Computed values

HSE run on LaSiP₃ (P1) finished: computed VBM–CBM gap = 0.00 eV
an optimally tuned hybrid (PBE-based) run on double perovskite TaLuBa₂O₆ finished: optimally tuned short-range exact-exchange fraction = 24.3 %, Wannier function spread (tuning orbital) = 1.46 Å²
r2SCAN+rVV10 run on AgCs₃S₂ (R-3c) finished: volume per atom = 39.6 Å³ per atom
r²SCAN run on SnMn₂S₄ (Cmmm) finished: ρ_calc = 4.21 g/cm^3, decomposition energy (negative if stable) = 19 meV atom⁻¹, cohesive energy per atom = 3.91 eV/atom; vs expt.: SnMn2S4 (tetragonal): density = 4.15 g/cm³ (calculated from X-ray cell)